Simulation summary

Ti4BeN2 (Cmcm, orthorhombic)
functional: r²SCAN
magnetic moment: 0.00 μB/atom

V6Mo5Ir (Immm)
functional: r²SCAN
magnetic moment: 0.00 μB/atom

Sr2(CN2)Cl2 (C2/m, monoclinic)
functional: r²SCAN
magnetic moment: 0.00 μB/atom

Zr2Co2In (P4/mbm, tetragonal)
functional: r²SCAN
magnetic moment: 0.00 μB/atom

SrZnAsF (P4/nmm, tetragonal)
functional: r²SCAN
magnetic moment: 0.00 μB/atom

Li2O (Pnma, orthorhombic)
functional: r²SCAN
magnetic moment: 0.00 μB/atom

colquiriite-type LiCaFeF6
functional: HSE
remark: the magnetic order is undecided
magnetic moment: 0.00 μB/atom

Bi2MgTiO6 (R3)
functional: r2SCAN+rVV10
magnetic moment: 0.00 μB/atom

NaLi2BP2O8 (P-1)
functional: r2SCAN+rVV10
magnetic moment: 0.00 μB/atom

HfHg (P4/nmm, tetragonal)
functional: optB86b-vdW
magnetic moment: 0.00 μB/atom

Be2GeSiN4 (Pc)
functional: r²SCAN
magnetic moment: 0.00 μB/atom

WMoO4 (Cmmm, orthorhombic)
functional: r2SCAN+U
magnetic moment: 0.67 μB/atom

HfSnO4 (Cmmm)
functional: r²SCAN
magnetic moment: 0.00 μB/atom

Sr4Ni3C5 (C2/m, monoclinic)
functional: r²SCAN
magnetic moment: 0.00 μB/atom

SrAl2O4 (P21)
functional: r²SCAN
magnetic moment: 0.00 μB/atom

YAl3N4 (Cm)
functional: r²SCAN
magnetic moment: 0.00 μB/atom

Ba2MnB6O12 (R-3, rhombohedral)
functional: r2SCAN+U
remark: the magnetic order is undecided
magnetic moment: 0.24 μB/atom

Ag3PS4 (Pmn2_1, orthorhombic)
functional: HSE
magnetic moment: 0.00 μB/atom

CaMoO4 (F-43m, cubic)
functional: r²SCAN
magnetic moment: 0.00 μB/atom

chalcopyrite-type BeSiP2
functional: r²SCAN
magnetic moment: 0.00 μB/atom

LiNiSbO4 (Imma, orthorhombic)
functional: r2SCAN+rVV10
magnetic moment: 0.00 μB/atom

In3AlBi4 (P-43m, cubic)
functional: r2SCAN+rVV10
magnetic moment: 0.00 μB/atom

quadruple perovskite SrCu3Sn4O12
functional: r2SCANh
remark: the magnetic order is undecided
magnetic moment: 0.15 μB/atom

HgZnSi2P4 (I-4, tetragonal)
functional: HSE
magnetic moment: 0.00 μB/atom

W5Mn4Ru (P4/mmm, tetragonal)
functional: r²SCAN
remark: the magnetic order is undecided
magnetic moment: 0.00 μB/atom

MgFeCr4O8 (F-43m, cubic)
functional: HSE
remark: the magnetic order is undecided
magnetic moment: 0.14 μB/atom

TiZn2In (P4/mmm, tetragonal)
functional: r²SCAN
magnetic moment: 0.00 μB/atom

cubic BaF2 (Fm-3m)
functional: r2SCAN+rVV10
magnetic moment: 0.00 μB/atom

ScGa(BO3)2 (R-3, rhombohedral)
functional: r²SCAN
magnetic moment: 0.00 μB/atom

BaSr3Y2Os2O12 (Pn-3)
functional: r²SCAN
magnetic moment: 0.00 μB/atom

RaSiN2 (Cmce, orthorhombic)
functional: r²SCAN
magnetic moment: 0.00 μB/atom

akdalaite (Al5O7(OH))
functional: r²SCAN
magnetic moment: 0.00 μB/atom